First-principles data

Crystal	Theory	Interface energy [J/m²]
Sc3CoC4 on top of SiGe(001)	DFT-r2SCAN	0.22